With DFT (PBEsol), we obtain for the band of the O-H stretch of hydrogen-bonded OH bonded to two Al (one mode per cell) at the reacting site after the step O-H* + HfCl4 → O-HfCl3* + HCl on OH-terminated α-Al2O3(0001) with 15.3 bridging OH nm⁻² (1.4 nm² cell) (remark: the product may have lower forms) a mean length of the stretching bonds of 0.979 Å. With r2SCAN+rVV10, we obtain for the band of the symmetric Si-C stretch of CH3 bonded to Si (one mode per cell) at the reacting site after the step O-H* + SiMe3(NEt2) → O-SiMe2(NEt2)* + CH4 on SiO2(101) (α-cristobalite, 4.9 single silanols/nm²) (1.6 nm² cell) (remark: the product may have lower forms) a mean length of the stretching bonds of 1.854 Å and a Cartesian force constant between the bond's two atoms (along the bond) of 15.6 eV/Å².